DFT results

1. Li2CuPuCl8 (space group P-1): r2SCAN+rVV10 b-axis electron effective mass 30 m_0